transition-state theory on r²SCAN+rVV10 gives the reaction Si-H* + SiH3Cl → Si-SiH2Cl* + H2 on Si(110), with one H on each top Si atom (1.25 nm² cell, gas at 10 Pa) (remark: this method missed its lab check on sticking probabilities; with estimated vibrations) a log10 of the net rate per site in s⁻¹, ignoring competing reactions (150 °C) of -22.1, a log10 of the net rate per site in s⁻¹, ignoring competing reactions (250 °C) of -17.7, a log10 of the net rate per site in s⁻¹, ignoring competing reactions (350 °C) of -14.6 and a log10 of the net rate per site in s⁻¹, ignoring competing reactions (450 °C) of -12.4.